First-principles data

BEEF-vdW run on ScPtZn (space group P-62m) finished: mean density of states in a window of roughly ±0.4 eV centred on E_F = 0.714 states/eV per atom
DFT-PBEsol run on Ca5ZnIn4 (space group P4/mmm), (110) surface, 10.7 Å film (remark: doubtful: the cells may differ in a second way, such as a distortion that only some of them made, so their differences needn't come from the stated change) finished: mean density of states in a window of roughly ±0.2 eV centred on E_F = 0.580 states/eV per atom
DFT (LDA) run on Cs2K2Na4TeSe3 (space group Pm) (remark: doubtful: it includes the strain energy of another functional's geometry) finished: ΔE_f = -1.20 eV/atom
DFT-PBEsol run on CoPt3Ni2 (space group C2/m), neutral Pt antisite on the Ni site (site 3 of 3), simulation box of 36 atoms finished: mean density of states in a window of roughly ±0.4 eV centred on E_F = 1.299 states/eV per atom, DOS spin polarization near E_F = -35.32 %, net μ_spin per cell = 25.61 μB, highest spin magnetic moment among all atomic sites = 1.941 μB
PET-OMat-S (machine-learned potential) run on Pd8CdGa3 (space group P1) finished: Hill-averaged shear modulus G_H = 31.31 GPa, aggregate Young's modulus Y (VRH) = 86.84 GPa, highest Γ-point phonon frequency of the simulation cell = 210.3 1/cm, ΔH_mix relative to Pd2Cd (C2/m) and Pd2Ga (C2/m) = -0.865 meV/atom, Poisson's ratio ν_H in the Hill approximation = 0.387, polycrystalline longitudinal sound velocity = 4.040 km/s
DFT-r2SCAN run on L12 Fe3Ge, (311) face, 6.5 Å thick film finished: surface formation energy = 2.04 J m-2
DFT-HSE06 run on Ni2AgIn2 (space group P-3m1), (0001) face, 10.4 Å thick film finished: calculated energy band gap = 0.00 eV
PET-OMAD-S (machine-learned potential) run on MgPtAgGa (space group F-43m), (110) face, 8.9 Å thick film finished: surface formation energy = 0.89 J m-2
DFT (LDA) run on Zr3Ti4As4 (space group Immm), Ge substituting for As (8-fold site), 25% Ge doping finished: mean density of states in a window of roughly ±0.4 eV centred on E_F = 0.782 states/eV per atom
GFN1-xTB (tight binding) run on SnSi4C5 (space group P3m1), B substituting for Si (site 1 of 4), 1 in 16 finished: calculated widest band gap in the vicinity of the Fermi level = 1.625 eV, calculated E_gap (HOMO-LUMO) = 0.000 eV
DFT-PBEsol run on MgZnPbSnTe4 (space group P2/m) finished: average bond length from Mg to its 6 closest atoms = 2.968 Å, average bond length from Zn to its 6 closest atoms = 2.886 Å
DFT-PBEsol run on Au5In (space group P4/mmm), Hg substituting for In, 1 in 4 finished: mean density of states in a window of roughly ±0.4 eV centred on E_F = 0.330 states/eV per atom
PET-OMAD-S (machine-learned potential) run on Ti2NSb (space group P63/mmc) finished: V/N = 14.1 Å3/atom
DFT-r2SCAN run on 4H-GeC (space group P63mc), neutral Cu interstitial, 32-atom cell finished: largest displacement of a host atom = 0.106 Å
optB88-vdW run on Pt4Se5STe2 (space group P1) finished: mean density of states in a window of roughly ±0.4 eV centred on E_F = 0.287 states/eV per atom
r2SCAN0 run on SrP4 (space group P-1), Ca substituting for Sr, 1 in 6 finished: calculated widest band gap in the vicinity of the Fermi level = 1.707 eV, calculated E_gap (HOMO-LUMO) = 1.707 eV
HSE12s run on Cu5Zn2Al (space group I4/mmm), (100) face, 9.3 Å thick film (remark: doubtful) finished: mean density of states in a window of roughly ±0.2 eV centred on E_F = 0.213 states/eV per atom
DFT (LDA) run on Cd4SeTe3 (space group Pm), neutral vacancy on the Cd sublattice (site 8 of 8), simulation box of 32 atoms finished: calculated widest band gap in the vicinity of the Fermi level = 0.271 eV, calculated E_gap (HOMO-LUMO) = 0.000 eV
PET-MAD-S 1.6 (machine-learned potential) run on Pt2Bi3Te (space group P-3), Se substituting for Te, 1 in 6 finished: ΔE_sub = 0.07 eV
DFT-r2SCAN run on ZnAlGaSe4 (space group Imma) finished: polycrystalline longitudinal sound velocity = 4.808 km/s, aggregate shear-wave velocity V_S = 2.583 km/s, Debye temperature Θ_D from the average sound velocity = 308.8 K
DFT-HSE06 run on Cu2CdSiSe3Te (space group Cm), (010) face, 12.3 Å thick film finished: calculated lowest direct band-gap energy E_dir = 2.036 eV
r2SCAN+rVV10 run on LiTiFePt (space group F-43m), (110) surface, 8.3 Å film (remark: doubtful: it includes the strain energy of another functional's geometry) finished: surface formation energy = 1.64 J m-2
DFT-PBEsol run on SnGe3Si3 (space group Cm), Mn substituting for Si (site 5 of 6), on 1 of 18 sublattice sites (remark: doubtful: the moment doesn't fit the electron count, so bands are partly filled on this k-mesh) finished: net μ_spin per cell = 3.444 μB, highest spin magnetic moment among all atomic sites = 3.337 μB
DFT-PBEsol run on InMnVF6 (space group P312), (11-20) surface, 11.0 Å film finished: total magnetic moment per atom = 0.78 Bohr magnetons per atom
rev-vdW-DF2 run on La8Sn5P (space group I-4) finished: mean density of states in a window of roughly ±0.4 eV centred on E_F = 0.707 states/eV per atom
DFT-r2SCAN run on ZrCu2Zn (space group Fm-3m), (110) face, 10.8 Å thick film finished: surface formation energy = 1.83 J m-2
DFT-PBEsol run on Pd5Zn (space group P-62m), (10-10) face, 12.3 Å thick film finished: surface formation energy = 1.98 J m-2
HSE03 run on Mn2CoSb (space group F-43m), (110) face, 8.3 Å thick film finished: calculated energy band gap = 0.00 eV
DFT-HSE06 run on L12 ZrPt3 (space group Pm-3m), (111) face, 9.2 Å thick film finished: calculated energy band gap = 0.00 eV
DFT-PBEsol run on Si (space group C2/m), (100) surface, 12.0 Å film, hydrogen-capped finished: calculated lowest direct band-gap energy E_dir = 0.914 eV; vs expt.: bulk Si (Fd-3m): smallest direct gap = 3.5 eV (298 K, at zone centre)
DFT-PBEsol run on Ti3TaMo8 (space group Immm), W substituting for Mo (next to 4 Mo, 1 Ta and 3 Ti), on 1 of 24 sublattice sites finished: mean density of states in a window of roughly ±0.4 eV centred on E_F = 0.757 states/eV per atom
DFT-HSE06 run on Ga5As4Sb (space group I-4), (100) surface, 18.2 Å film finished: CBM depth below vacuum = 3.34 eV